Computed values

rev-vdW-DF2 with spin-orbit coupling run on bilayer 3R-WSe2 with stacking sequence AbA-BcB from bottom to top, out-of-plane pressure of 8 GPa, stacking labeled bottom to top, anions in uppercase (remark: not checked against measurements) finished: splitting of the top two valence bands at K = 166 meV, mean electrostatic potential at the upper layer's atoms minus the lower's = -123.7 mV